{"compound": "diamond cubic Si", "space_group": "Fd-3m", "system": "Au on Si's site next to C on Si's site, charge 0, spin 1/2, about Cs symmetry, nucleus: Si with 3 Si at 2.34 to 2.40 Å and 1 Au at 2.47 Å, 3.75 Å from the atom with the most spin, mean of 2 alike", "method": "DD-PBE0 on HSE06 geometries", "Voronoi atomic spin population ρ [electrons]": 0.059}
{"compound": "4H-silicon carbide", "space_group": "P6₃mc", "system": "Va_C–Cl_C, 4H polytype, charge +2, spin 1/2, on the quasi-cubic site of C and the quasi-cubic site of C, about C1 symmetry, nucleus: Si with 3 C at 1.87 to 1.90 Å and 1 Si at 2.65 Å, with the most spin", "method": "r2SCAN on HSE06 geometries", "Voronoi atomic spin population ρ [electrons]": 0.246}
{"compound": "monoclinic hafnium dioxide", "space_group": "P2₁/c", "system": "point defect Va_O, charge -2, spin 1, on the O site with 4 Hf at a mean 2.20 Å, about C1 symmetry, nucleus: Hf with 6 O at 2.09 to 2.25 Å, 3.25 Å from the atom with the most spin", "method": "DFT-HSE06", "remark": "the ground state is unsure", "Voronoi atomic spin population ρ [electrons]": 0.306, "s-projected spin magnetization within the atom's PAW sphere [electrons]": 0.002, "p contribution to the site's PAW-sphere spin magnetisation [electrons]": 0.004, "d-orbital spin population in the atom's PAW sphere [electrons]": 0.228}